Simulation summary

* iron gold antimonide FeAuSb₄ (P2₁/c, #14), (001)-oriented surface, film 12.9 angstroms in thickness: HSE12 (remark: doubtful) computed Eg^dir 0.438 eV
* strontium scandium antimonide SrScSb (P4/nmm, #129), (100)-oriented surface, film 11.3 angstroms in thickness: r2SCAN+SOC work function 3.31 eV